Compound	Symmetry	Theory	Calculated VBM–CBM gap [eV]
Cs2AgAlC6	Cm	DFT (r2SCAN)	3.35